AlB2-type YB2 was studied in DFT-r2SCAN, where its contribution of boron p states to the DOS at the Fermi energy equals 0.095 per eV per atom of any kind.